First-principles data

Calculations on PdZn5(010) (Cmmm) (5.8-Å-thick slab) with r2SCAN yield a calculated band gap of 0.0 eV. Calculations on FeGe4Ni (Cmmm) with r2SCAN yield a cell parameter a of 8.027 Å, a b of 8.046 Å, a lattice constant c of 3.142 Å, a density of 6.628 g/cm^3, a mean NN distance of 2.295 Å and an average bond length from Ni to its 6 closest atoms of 2.324 Å. Calculations on a sheet of ZrSHBr (R3m) (1 layer) with HSE06+D3(BJ) (remark: doubtful) yield a CBM depth below vacuum of 4.3 eV. Calculations on H4MnSOCl2 (C2) with rev-vdW-DF2 (remark: doubtful: the cell and its end members may not have kept one structure) yield a mixing energy relative to H4MnO2Cl2 and H4MnS2Cl2 in the C2/m structure of 15.07 meV per atom. With LDA, we obtain for GeSb3Zr5 (P63/mcm) a density of states within about 0.4 eV of the Fermi energy of 0.491 states/eV per atom. Calculations on the neutral zinc vacancy (V_Zn) in BiSbSrZn (C2/m) (32-atom host supercell) with r2SCAN yield a mean outward relaxation of the nearest neighbours around the defect of 0.016 Å and a maximum displacement of a host atom from its unrelaxed position of 0.174 Å. Calculations on the (110) surface of Fr3IrF6 (Fm-3m) (13.6 Å film) with r2SCAN (remark: doubtful: the cells may differ in a second way, such as a distortion that only some of them made, so their differences needn't come from the stated change) yield an IP of 3.6 eV. When CdSe (P63mc) is measured, the electron affinity is 4.95 eV (approximate value). Calculations on the (110) surface of zinc-blende CdSe (F-43m) (6.5 Å film) with PBEsol yield a CBM depth below vacuum of 4.2 eV.